According to GGA-PBEsol, CdHg₂Te₃ (No. 8) has a unit cell dimension a of 7.964 angstrom, a lattice constant b of 13.84 angstrom and a lattice parameter c of 4.606 angstrom.

At the GGA-PBE level, the MgSnS₂(110) surface (No. 123) (thickness t = 11.2 Å) shows an IP of 3.47 eV.

According to LDA, MoSi2-type Hf2Cu (I4/mmm) has an average DOS within approximately ±0.2 eV of the Fermi level of 0.493 states/eV per atom and a mean magnitude of the group velocity on the Fermi surface of 4.416 10⁵ m/s.

According to GGA-PBE, a neutral vacancy on the C sublattice (V(C)) (site 4 of 5) in Ta₂Nb₂TiC₅ (No. 8) (30-site supercell, all Δμ = 0 relative to the elemental phases) has an energy of formation of 0.24 eV.

At the PBE+D3(BJ) level, InAl5P6 (P1) shows a calculated largest spacing between adjacent energy levels near the Fermi level of 1.750 eV and a calculated energy gap between occupied and unoccupied states of 1.750 eV.

At the HSE level, ordered Sn₀.₅Ge₀.₅Te (No. 8) shows a calculated E_g (direct) of 0.473 eV.

At the PBE0@PBE level, the zinc-blende AlP(110) surface (No. 216) (thickness t = 9.7 Å) shows a calculated E_g (direct) of 2.655 eV. Experiment gives bulk AlP (zincblende, F-43m) a smallest direct gap of 3.63 eV (4 K, optical).

According to EAM (force field), the (11-20) surface of CoFe (R-3m) (5.1 Å film) has a surface energy of 2.02 J/m2.

At the optB86b-vdW level, Bi on the Se site (Bi(Se)) (site 3 of 5) in ordered WSe₁.₂₅Te₀.₇₅ (No. 156) (substitution level 1/15) (remark: doubtful) shows a net spin magnetisation per cell of 0.000 Bohr magnetons and a maximum local spin moment of 0.000 Bohr magnetons.

At the GGA-PBEsol level, Sc₂GeSiO₇ (No. 8) shows a static dielectric constant of 11.6.

According to HSE06@PBE, ferroelectric LiNbO₃ (No. 161) has a calculated E_g of 5.48 eV. Measurements on LiNbO3 (R3c) find an optical gap of 3.8 eV (single crystal, onset of fundamental absorption, approximate).

According to rSCAN, the TiVGe₄(110) surface (No. 22) (thickness t = 8.6 Å) has a calculated E_g of 0.00 eV.

According to r2SCAN+D3(BJ), a neutral vacancy on the Te sublattice (V(Te)) (6-fold site) in a sheet of ordered Sb₂S₁.₅Se₀.₅Te (20-site supercell, all Δμ = 0 relative to the elemental phases) (remark: doubtful: it includes the strain energy of another functional's geometry) has an energy of formation of 1.44 eV.

According to WC, Hf substituting for Na in NaFeAs (P4/nmm) (1 in 8) has an average DOS within approximately ±0.4 eV of the Fermi level of 0.686 states/eV per atom, a net spin magnetisation per cell of 0.000 Bohr magnetons and a maximum local spin moment of 2.173 Bohr magnetons.

At the GGA-PBEsol level, the (010) surface of TiIrSi2 (P21/m) (8.0 Å film) shows a work function φ of 4.85 eV.

At the PBE0 level, the thortveitite-type Cd₂V₂O₇(110) surface (thickness t = 5.5 Å) shows a CBM depth below vacuum of 3.86 eV.

According to HSE03, the (111) surface of C (Fd-3m) (6.2 Å film, hydrogen-capped) has an IP of 4.26 eV.

According to r²SCAN, ZrWMo₂Si₄ (No. 25) has a unit cell dimension a of 3.180 angstrom, a lattice constant b of 7.457 angstrom and a lattice parameter c of 5.287 angstrom.

According to SevenNet-0+D3(BJ) (machine-learned potential), a neutral vacancy on the Mo sublattice (V(Mo)) (next to 6 S) in MoSSe (No. 187) (24-site supercell, all Δμ = 0 relative to the elemental phases) has an energy of formation of 5.42 eV.

According to GGA-PBE, a (100)-oriented slab of CoCuAl (thickness ~7 Å, Sn replacing the outermost Al atoms) (remark: doubtful) has an average nearest-neighbor distance of 2.491 angstrom, a geometric thickness (center to center of the outermost atoms) of 6.556 angstrom and a first-neighbor distance from a substitutional site to the film's host atoms of 2.679 angstrom.

According to SevenNet-0 (machine-learned potential), a neutral vacancy on the Cd sublattice (V(Cd)) in wurtzite CdS (36-atom supercell, Cd-rich conditions) has an energy of formation of 3.43 eV.

At the r²SCAN level, N on the C site (N(C)) in rock-salt TaC (substitution level 1/16) shows an average DOS within approximately ±0.4 eV of the Fermi level of 0.284 states/eV per atom.

At the GGA-PBE level, the MnS(110) surface (No. 225) (thickness t = 10.1 Å) shows a magnetization M of 1.78 μ_B/atom.

According to HSE06@PBE, the hexagonal CdSe(101̄0) surface (thickness t = 14.9 Å) has an IP of 6.21 eV. As measured, CdSe (P63mc) has an ionisation energy of 6.65 eV.

At the GGA-PBEsol level, the ordered Zr₀.₅Ti₀.₅O₂(001) surface (No. 88) (thickness t = 7.8 Å) shows a CBM depth below vacuum of 4.33 eV.

According to r²SCAN, Bi on the Ge site (Bi(Ge)) (site 1 of 3) in ordered Sn₀.₅Ge₁.₅SiN₄ (No. 6) (substitution level 1/6) (remark: doubtful) has a net spin magnetisation per cell of 0.334 Bohr magnetons and a maximum local spin moment of 0.069 Bohr magnetons.

At the vdW-DF-cx level, the (100) facet of zhangpeishanite (BaFCl) (thickness t = 11.1 Å) (remark: doubtful: it includes the strain energy of another functional's geometry) shows a surface energy of 0.63 J/m2.

According to GGA-PBEsol, the In₂AlSb₃(100) surface (No. 119) (thickness t = 9.1 Å) has a surface energy of 0.49 J/m2.

According to GGA-PBE, ordered Sn₀.₅Si₀.₅O₂ (No. 20) has a cell volume per atom of 17.4 Å3/atom.

At the PW91 level, ordered Zr₀.₅Hf₀.₅Ge₀.₅Si₀.₅O₄ (No. 47) (remark: doubtful: the cell and its end members may not have kept one structure) shows a mixing enthalpy with respect to Pmmm ZrGe₂SiO₈ and Pmmm ZrHf₂SiO₈ of 21.97 meV/atom.

According to HSE06@PBE, CsCNO (No. 62) has a calculated E_g of 5.88 eV.

According to LDA, the ordered InSe₀.₅S₀.₅(100) surface (No. 31) (thickness t = 8.1 Å) has a CBM depth below vacuum of 4.85 eV.